Computed values

compound & system & theory & remark & BDE(0 K) [eV] \\
\hline
reaction GeCl$_2$(g) → GeCl(g) + Cl(g) & - & B2GP-PLYP-D3(BJ)//ωB97X-D3(BJ) & not checked against measurements & 4.04 \\
dissociation of gaseous Ge(CF$_3$) into Ge and CF$_3$ & - & PBE0-D3(BJ)//ωB97X-D3(BJ) & not checked against measurements; an atom's spin-orbit lowering may be too small & 2.47 \\
gas-phase dissociation W(CO)4(CNMe) → W(CO)4 + CNMe & CNMe: methyl isocyanide & PBE0-D3(BJ)//ωB97X-D3(BJ) & not checked against measurements & 2.25 \\
Mo(CO)2 + CO dissociation channel of the isolated Mo(CO)3 molecule & - & PBE0-D3(BJ)//ωB97X-D3(BJ) & not checked against measurements; a ground state's spin is unsure & 2.70 \\
gas-phase dissociation RuCpH(CO)2 → RuCp(CO)2 + H & - & ωB97M-V//ωB97X-D3(BJ) & not checked against measurements & 3.17 \\
reaction SnBr$_3$(g) → SnBr$_2$(g) + Br(g) & - & B2GP-PLYP-D3(BJ)//ωB97X-D3(BJ) & not checked against measurements & 1.39 \\
gas-phase dissociation RhMe(CO)2 → Rh(CO)2 + CH3 & - & PBE0-D3(BJ)//ωB97X-D3(BJ) & not checked against measurements & 2.21 \\
the gas-phase dissociation AlH2(OEt) → AlH2 + OEt & - & B2GP-PLYP-D3(BJ)//ωB97X-D3(BJ) & not checked against measurements; a structure keeps a stray imaginary mode & 4.96 \\
reaction RuClBr$_2$(g) → RuClBr(g) + Br(g) & - & PBE0-D3(BJ)//ωB97X-D3(BJ) & not checked against measurements & 2.02 \\
dissociation of gaseous B(OH) into B and OH & - & r2SCAN-D4//ωB97X-D3(BJ) & not checked against measurements & 6.63 \\
gas-phase dissociation Ru(allyl)Br(CO)3 → Ru(allyl)(CO)3 + Br & - & ωB97M-V//ωB97X-D3(BJ) & not checked against measurements & 2.96 \\
the gas-phase dissociation BrCN → CN + Br & parent molecule: cyanogen bromide & ωB97M-V//ωB97X-D3(BJ) & not checked against measurements & 3.95 \\
gas-phase dissociation MoCl(OMe) → MoCl + OCH3 & - & ωB97M-V//ωB97X-D3(BJ) & not checked against measurements & 3.50 \\
the gas-phase dissociation Hf(MeCp)Me(OMe) → HfMe(OMe) + MeCp & - & PBE0-D3(BJ)//ωB97X-D3(BJ) & not checked against measurements & 4.47 \\
gas-phase dissociation GaMe(NMe3) → Ga(NMe3) + CH3 & - & PBE0-D3(BJ)//ωB97X-D3(BJ) & not checked against measurements & 2.54 \\
the gas-phase dissociation AsH2(vinyl) → AsH(vinyl) + H & - & r2SCAN-D4//ωB97X-D3(BJ) & not checked against measurements & 2.82 \\
gas-phase dissociation TiCl3(OiPr) → TiCl3 + OiPr & - & r2SCAN-D4//ωB97X-D3(BJ) & not checked against measurements & 4.29 \\
reaction CBr$_2$(g) → CBr(g) + Br(g) & - & r2SCAN-D4//ωB97X-D3(BJ) & not checked against measurements & 2.78 \\
gas-phase dissociation TiCl2(NMe2)2 → TiCl(NMe2)2 + Cl & - & r2SCAN-D4//ωB97X-D3(BJ) & not checked against measurements & 4.74 \\
reaction SeF$_2$(g) → SeF(g) + F(g) & - & r2SCAN-D4//ωB97X-D3(BJ) & not checked against measurements & 3.57 \\
gas-phase dissociation AlH(NHMe) → AlH + NHMe & - & r2SCAN-D4//ωB97X-D3(BJ) & not checked against measurements & 2.90 \\
gas-phase dissociation Y(tBu)Cl2 → Y(tBu)Cl + Cl & - & B2GP-PLYP-D3(BJ)//ωB97X-D3(BJ) & not checked against measurements & 5.39 \\
AlCl3 + AlCl3 dissociation channel of the isolated Al2Cl6 molecule & - & B2GP-PLYP-D3(BJ)//ωB97X-D3(BJ) & not checked against measurements & 1.39 \\
gas-phase dissociation SnCl2(OiPr) → SnCl(OiPr) + Cl & - & ωB97M-V//ωB97X-D3(BJ) & not checked against measurements & 1.82 \\